formula & space group & system & theory & result \\
\hline
BSe (boron monoselenide) & R$\bar{3}$m, No. 166 & +1.6% (0001) biaxial strain & r2SCAN+D3(BJ) & volume 16.6 Å³ per atom \\
LiPt$_{2}$Y & I4/mmm, No. 139 & - & r2SCAN+SOC & volume 17.4 Å³ per atom \\
CaAu2Se2 & P-3m1 & - & MACE-MPA-0 (machine-learned potential) & lowest optical phonon at the zone centre (negative if imaginary) 27.12 cm⁻¹ \\
Au$_{2}$SrO$_{2}$ & I4$_{1}$/amd, No. 141 & - & PBEsol & volume 17.1 Å³ per atom \\